Simulation summary

We ran PET-MAD-S 1.6 (machine-learned potential) on the (11-20) Sn2GeSeTe2 surface [P3m1] (4.3 Å film) and found that its surface formation energy is 0.2 J/m².